Calculated properties

| crystal | space group | functional | remark | SiC–GeC mixing energy (Ama2 endmembers as reference) [meV per atom] |
|---|---|---|---|---|
| SiGe3C4 | Pm | AM05 | doubtful: it includes the strain energy of another functional's geometry | 26.2 |